crystal; symmetry; method; result
tetragonal MgMn₂GaN; P4/mmm, No. 123; DFT (r2SCAN); ΔE_f -0.41 eV atom⁻¹
CaTaO2N; P-1; hybrid DFT (HSE06); magnetic moment 0.00 μB/atom
orthorhombic GdWB₂; Pmmn, No. 59; DFT (r2SCAN); magnetic moment 0.00 μB/atom
tetragonal Y₂CrO₄; I4/mmm, No. 139; r2SCAN+U; "mass per unit volume 5.51 g cm⁻³; energy relative to competing phases 123 meV atom⁻¹"
orthorhombic BaZnGa; Pmma, No. 51; DFT (r2SCAN); energy relative to competing phases 39 meV atom⁻¹
triclinic Na₃BO₃ (sodium orthoborate); P-1, No. 2; DFT-PBEsol; magnetic moment 0.00 μB/atom
hexagonal RbAlF₄ (rubidium tetrafluoroaluminate); P-62m, No. 189; r2SCAN+rVV10; "mass per unit volume 3.67 g cm⁻³; energy relative to competing phases 14 meV atom⁻¹; E_coh per atom 5.04 eV atom⁻¹"
monoclinic NaSrTiOsO₆; C2/m, No. 12; r2SCAN+U; "site magnetic moment (max.) 1.18 μB; μ_0M_s 0.00 T; unsigned degree of spin polarisation at E_F 0.0 %; energy gain of the FM state over the most stable alternative spin configuration -169 meV per magnetic atom"